CsEuTe2 (space group P63/mmc), +2.4% axial strain in the [0001] direction by r²SCAN → cell volume per atom 42.9 Å^3/atom
Cr3Pd (space group Pm-3n) by HISS → cell volume per atom 11.9 Å^3/atom